First-principles data

At the EAM (force field) level, TiCu in #166 (remark: doubtful: it relaxed to a cell whose proportions differ from the given one's by over 8%; without LO-TO splitting) shows a highest phonon wavenumber at q = 0 (without LO–TO splitting) of 284 1/cm.
According to PET-OMAD-S (machine-learned potential), VW3Si4 in Pmm2 (remark: without LO-TO splitting) has a highest phonon wavenumber at q = 0 (without LO–TO splitting) of 444 1/cm.
At the PBE level, Al2GaNP2 in #156 (remark: without LO-TO splitting) shows a highest phonon wavenumber at q = 0 (without LO–TO splitting) of 668 1/cm.
According to PBE, trirutile Li2TiF6 (-1% uniaxial deformation along [100]) (remark: without LO-TO splitting) has a highest phonon wavenumber at q = 0 (without LO–TO splitting) of 674 1/cm.
According to PBEsol, PbMoO5 in #38 (remark: without LO-TO splitting) has a highest phonon wavenumber at q = 0 (without LO–TO splitting) of 906 1/cm.
At the PET-MAD-S 1.6 (machine-learned potential) level, MoW2S9 in Cmmm (remark: without LO-TO splitting) shows a highest phonon wavenumber at q = 0 (without LO–TO splitting) of 448 1/cm.
According to r2SCAN, BiOBr in #62 (+2.25% (001) biaxial strain, out-of-plane dimension fixed) (remark: without LO-TO splitting) has a highest phonon wavenumber at q = 0 (without LO–TO splitting) of 509 1/cm.
According to PBEsol, ordered Mg0.5Zn0.5O in #123 (+1.5% (001) biaxial strain, out-of-plane dimension fixed) (remark: without LO-TO splitting) has a highest phonon wavenumber at q = 0 (without LO–TO splitting) of 492 1/cm.